Q: What does PBEsol+DMFT give for Nb substituting for Ta (site 1 of 2) in 4Hb-TaS2 (P63/mmc) (1 in 12)?
A: The largest screened d-shell local moment in the paramagnetic phase is 0.193 μB and the largest instantaneous d-shell magnetic moment is 1.685 μB.